DFT results

compound  system  theory  remark  initial-state contribution to the In 1s binding energy shift from the average over In atoms in the defect-free film [eV]  initial-state contribution to the In 1s binding energy shift, referenced to the same atom with no defect present [eV]
amorphous InGaZnO4 of low density (5.53 g/cm³)  In atom (bonded to 5 O; 3.26 Å from the defect) at interstitial H (charge -1; as a hydroxyl; nearest metals Zn at 2.4 Å, Zn at 2.5 Å, Zn at 2.6 Å, In at 3.3 Å and Ga at 3.4 Å)  r2SCAN meta-GGA  not checked against measurements; a learned potential made the glass; it may ionize in a larger cell; metals trap two of the electrons, and in HSE06 such forms are almost never as stable as charge +1; includes a lasting rearrangement of the glass; without the cell's charged background, about 0.2 eV higher per unit of positive charge; with the core hole its sign may differ  -0.20  -0.37